Simulation summary

Formula, Symmetry, Case, Theory, Remark, Formation energy from the elements [eV/atom], experiment
CsBrCl2, P63/mmc, -, GGA-PBEsol, -, -1.17, -
Ca3RuFe2O9, P-3m1, -, HSE, doubtful: it includes the strain energy of another functional's geometry, -1.97, -
Rb8SeSTe2, #10, -, GGA-PBEsol, -, -1.00, -
RuCu8Al3, #156, -, r²SCAN, -, -0.18, -
BaSrTi2Sn4O12, #107, -, MACE-MPA-0 (machine-learned potential), doubtful: it relaxed to a cell whose proportions differ from the given one's by over 8%, -2.37, -
Zn2Se3O, #224, -, mBEEF, -, 0.24, -
Fe2As2TeSe, P-1, -, PET-OMat-S (machine-learned potential), -, -0.28, -
TiNiGeSi, Pmn21, -, GGA-PBEsol, -, -0.48, -
Pt2PdB, #63, -, mBEEF, doubtful: it includes the strain energy of another functional's geometry, -0.25, -
Mg6RhAg, #139, -, r²SCAN, -, -0.20, -
Ti2Sn3Se10, #12, "two-dimensional crystal, 1 monolayer", rVV10, -, -0.46, -
ScHfN, #156, -, HSE, doubtful: it includes the strain energy of another functional's geometry, -1.29, -
Ca2AlGeAs, #11, -, HSE, -, -0.83, -
La2ZnGa2, #12, -, r²SCAN, -, -0.64, -
MgRhZn, #139, -, r²SCAN, -, -0.35, -
CsK2I2Br, Cmmm, -, r²SCAN, -, -1.88, -
SnSiO4, Pc, -, LAK, doubtful: it includes the strain energy of another functional's geometry, -2.29, -
scrutinyite (PbO2), -, -, r²SCAN+rVV10, -, -1.03, "formation enthalpy = -265.77 kJ/mol (α, orthorhombic, 298 K)"
MgHgZn2SeS3, Cm, -, GGA-PBEsol, -, -0.77, -
IrSb2, P21/c, -, GGA-PBEsol, -, -0.39, -
TbAgTe2, #113, -, PET-OMat-S (machine-learned potential), not the ground state, -0.93, -
Ag4TeSe5, I4/m, -, LDA, doubtful: it includes the strain energy of another functional's geometry, -0.02, -
Ga4Al4TeSe3S4, P3m1, -, rev-vdW-DF2, -, -0.73, -
TiTa2NbC4, #119, -, rev-vdW-DF2, doubtful: it includes the strain energy of another functional's geometry, -0.82, -
Ba4CaTa3O12, Im-3m, -, TM, doubtful: it includes the strain energy of another functional's geometry, -3.10, -
TiSiO4, #216, -, r²SCAN, -, -3.09, -
AgSn, #87, -, N12, doubtful: it includes the strain energy of another functional's geometry, 0.01, -
ZrMoGe, #62, -, SCAN+rVV10, doubtful: it includes the strain energy of another functional's geometry, -0.71, -
Hf6MnVN2, #38, -, GGA-PBEsol, -, -0.75, -
NbWNi2Ge2, #31, -, GGA-PBEsol, -, -0.35, -
CaYSn2, #123, -, r²SCAN+SOC, -, -0.71, -
ZrSnO4, #15, -, SevenNet-0 (machine-learned potential), -, -2.47, -